DFT results

Calculations on a (010)-oriented surface of orthorhombic Lu2S2Te in Immm (t_film = 7.8 Å) with SG4 (remark: doubtful: it includes the strain energy of another functional's geometry) yield a surface energy of 0.45 J/m². With WC, we obtain for a (010)-oriented surface of monoclinic BaPt2AsSb in P21/m (t_film = 6.9 Å) (remark: doubtful: it includes the strain energy of another functional's geometry) a surface energy of 0.90 J/m². Calculations on a (101)-oriented surface of tetragonal AgF2 in I4/mcm (t_film = 6.1 Å) with r2SCAN+SOC yield a surface energy of 0.35 J/m². Calculations on a (001)-oriented surface of orthorhombic Ti5C4O in Immm (t_film = 22.8 Å) with r²SCAN yield a surface energy of 3.56 J/m². With PET-OMat-S+D3(BJ) (machine-learned potential), we obtain for the (100) surface of YInGaN3 in P21 (10.6 Å film) a surface energy of 1.74 J/m². Calculations on the (100) surface of Ca2PtAu in P21/m (10.8 Å film) with optB88-vdW (remark: doubtful: it includes the strain energy of another functional's geometry) yield a surface energy of 0.74 J/m². With HISS, we obtain for a (10-10)-oriented surface of hexagonal ScS in P63/mmc (t_film = 6.1 Å) (remark: doubtful: it includes the strain energy of another functional's geometry) a surface energy of 0.89 J/m². With LDA, we obtain for a (11-20)-oriented surface of rhombohedral In4P3Sb in R3m (t_film = 6.4 Å) (remark: doubtful: it includes the strain energy of another functional's geometry) a surface energy of 0.68 J/m². Calculations on the (11-20) surface of Hf2TaC2N in P3m1 (9.6 Å film) with r²SCAN yield a surface energy of 3.32 J/m². Calculations on a (001)-oriented surface of monoclinic Pd3Ag2Sn in P2/m (t_film = 20.8 Å) with rev-vdW-DF2 (remark: doubtful: it includes the strain energy of another functional's geometry) yield a surface energy of 1.04 J/m². With GGA-PBEsol, we obtain for a (110)-oriented surface of tetragonal MnPdAl2 in P4/mmm (t_film = 4.0 Å) a surface energy of 1.79 J/m². Calculations on a (001)-oriented surface of orthorhombic InSn in Pmmn (t_film = 6.7 Å) with r²SCAN yield a surface energy of 0.21 J/m². Calculations on a (110)-oriented surface of tetragonal NiTaO4 in I41md (t_film = 7.0 Å) with GGA-PBEsol yield a surface energy of 1.00 J/m². Calculations on a (010)-oriented surface of monoclinic NbVO5 in P21/m (t_film = 3.7 Å) with HSE yield a surface energy of 0.51 J/m². Calculations on the (001) surface of Ta2W3 in P4/mmm (8.0 Å film) with optB88-vdW (remark: doubtful: it includes the strain energy of another functional's geometry) yield a surface energy of 4.38 J/m². With HSE, we obtain for the (010) surface of InAl3P4 in Cm (7.9 Å film) a surface energy of 0.78 J/m². Calculations on the (100) surface of Hf2MoZn2 in Cmmm (5.4 Å film) with PET-MAD-S 1.6 (machine-learned potential) yield a surface energy of 2.01 J/m². Calculations on a (10-11)-oriented surface of D019 Ti3Al (t_film = 16.8 Å) with GGA-PBEsol yield a surface energy of 2.28 J/m². With HISS, we obtain for a (110)-oriented surface of orthorhombic IrGeP in Pmn21 (t_film = 10.1 Å) a surface energy of 1.68 J/m². With HSE, we obtain for a (110)-oriented surface of cubic Co2AlSi in Fm-3m (t_film = 7.9 Å) (remark: doubtful: it includes the strain energy of another functional's geometry) a surface energy of 2.11 J/m². With HSE, we obtain for a (11-20)-oriented surface of trigonal RhCo3Ni2 in P3m1 (t_film = 5.1 Å) (remark: doubtful: it includes the strain energy of another functional's geometry) a surface energy of 1.78 J/m². Calculations on the (100) surface of CoAu2Zn5 in I4/mmm (9.8 Å film) with HSEsol (remark: doubtful: it includes the strain energy of another functional's geometry) yield a surface energy of 1.38 J/m². Calculations on a (100)-oriented surface of triclinic LaAu3As2 in P-1 (t_film = 8.4 Å) with MS1 (remark: doubtful: it includes the strain energy of another functional's geometry) yield a surface energy of 0.61 J/m². With vdW-DF3-opt2, we obtain for a (001)-oriented surface of monoclinic Sr2CuGe2 in C2/m (t_film = 9.9 Å) (remark: doubtful: it includes the strain energy of another functional's geometry) a surface energy of 0.88 J/m².